PET-OMat-S (machine-learned potential) gives tetragonal HfMn$_2$Pt$_9$ in P4/mmm, tetragonal an elastic stiffness c44 of 106.1 GPa and a Poisson's ratio (Hill) of 0.320.
EV93 predicts that tetragonal KNa$_2$CrO$_4$ (100) in I$\bar{4}$2m, tetragonal (t$_{film}$ = 14.4 Å) has a max. atomic spin moment m$_s$ of 0.967 Bohr magnetons.
r2SCAN+D4 gives monoclinic ordered In$_{0.25}$Al$_{0.75}$P (010) in Cm, monoclinic (t$_{film}$ = 9.8 Å) an ionization potential (IP) of 5.83 eV.
DFT (PBEsol) gives monoclinic SrLaAgSe$_3$ (100) in P2$_1$/m, monoclinic (t$_{film}$ = 15.3 Å) a surface energy γ of 0.77 J m⁻².
DFT (r2SCAN) predicts that Hf5Fe4Al in P4/mmm (remark: doubtful) has a volume per atom of 16.2 A^3/atom.
hybrid DFT (HSE06) gives tetragonal Ta$_8$Ag in I4/mmm, tetragonal (remark: doubtful: it includes the strain energy of another functional's geometry) a formation energy from the elements of 0.07 eV/atom.
DFT (PBEsol) gives SrV3O8 in C2/m a volume per atom of 14.0 A^3/atom.
DFT (PBEsol) predicts that Ti4SbN2S in P-6m2 has a volume per atom of 12.9 A^3/atom.
DFT (PBEsol) gives orthorhombic La$_3$Mn$_2$N$_5$ in Immm, orthorhombic (remark: not the ground state) a volume per atom of 13.8 A^3/atom.
mBEEF gives a neutral tellurium vacancy (V$_\text{Te}$) (site 2 of 5) in trigonal Cd$_2$Zn$_4$SeTe$_5$ in P3m1, trigonal (36-atom supercell, elemental reference states) (remark: doubtful: it includes the strain energy of another functional's geometry) an E$_{form}$ of 3.12 eV.
r2SCAN+SOC gives a neutral scandium vacancy (V$_\text{Sc}$) (site 3 of 3) in orthorhombic ordered ScTe$_{0.25}$Se$_{0.75}$ in Pmmm, orthorhombic (32-atom supercell, elemental reference states) (remark: doubtful: it includes the strain energy of another functional's geometry) an E$_{form}$ of 0.14 eV.
r2SCAN+SOC predicts that a neutral indium vacancy (V$_\text{In}$) in tetragonal PdAu$_2$In in I$\bar{4}$m2, tetragonal (32-atom supercell, elemental reference states) (remark: doubtful: it includes the strain energy of another functional's geometry) has an E$_{form}$ of 1.46 eV.
vdW-DF2 predicts that Mg substituting for Zn in Cu2ZnGeTe4 in I-42m (1 in 4) (remark: doubtful: it includes the strain energy of another functional's geometry) has an energy of substitution of -0.97 eV.
rev-vdW-DF2 predicts that rhombohedral PtAg$_2$Cu$_4$ (11$\bar{2}$0) in R3m, rhombohedral (t$_{film}$ = 5.4 Å) (remark: doubtful: it includes the strain energy of another functional's geometry) has a surface energy γ of 1.58 J m⁻².
evGW0@r2SCAN predicts that orthorhombic K$_2$BrClF$_2$ in Fmm2, orthorhombic has a theoretical bandgap of 6.41 eV.
OFR2 gives anti-CdI2-type Ti2O in P-3m1 an electronic density of states near the Fermi level (within about 0.4 eV) of 0.386 states/eV per atom.